{"compound": "triclinic CsAlAs₂SeS₄", "space_group": "P1, #1", "system": "temperature: 300, carriers: electrons, doping: 19", "method": "DFT-r2SCAN", "mobility of electrons at 300 K by AMSET along the second-best axis [cm²/(V s)]": 7, "share of polar phonons in the pure crystal's scattering of electrons at 300 K [%]": 89, "rate at which polar phonons scatter electrons in the pure crystal at 300 K [per ps]": 179.2, "mobility with 10¹⁹ electrons per cm³ at 300 K by AMSET [cm²/(V s)]": 10, "conductivity with 10¹⁹ electrons per cm³ at 300 K by AMSET [S/cm]": 16, "peak power factor with electrons at 300 K by AMSET along the best axis [μW/(cm K²)]": 18.7}
{"compound": "hexagonal CsPrS₂", "space_group": "P6₃/mmc, #194", "system": "temperature: 300, carriers: electrons, doping: 19", "method": "DFT-r2SCAN", "mobility of electrons at 300 K by AMSET along the second-best axis [cm²/(V s)]": 24, "share of polar phonons in the pure crystal's scattering of electrons at 300 K [%]": 98, "rate at which polar phonons scatter electrons in the pure crystal at 300 K [per ps]": 144.7, "mobility with 10¹⁹ electrons per cm³ at 300 K by AMSET [cm²/(V s)]": 46, "conductivity with 10¹⁹ electrons per cm³ at 300 K by AMSET [S/cm]": 74, "peak power factor with electrons at 300 K by AMSET along the best axis [μW/(cm K²)]": 21.2}
{"compound": "monoclinic La₃BiO₂S₄", "space_group": "P2₁/m, #11", "system": "temperature: 300, carriers: electrons, doping: 19", "method": "DFT-r2SCAN", "mobility of electrons at 300 K by AMSET along the second-best axis [cm²/(V s)]": 8, "share of polar phonons in the pure crystal's scattering of electrons at 300 K [%]": 95, "rate at which polar phonons scatter electrons in the pure crystal at 300 K [per ps]": 88.9, "mobility with 10¹⁹ electrons per cm³ at 300 K by AMSET [cm²/(V s)]": 11, "conductivity with 10¹⁹ electrons per cm³ at 300 K by AMSET [S/cm]": 18, "peak power factor with electrons at 300 K by AMSET along the best axis [μW/(cm K²)]": 34.5}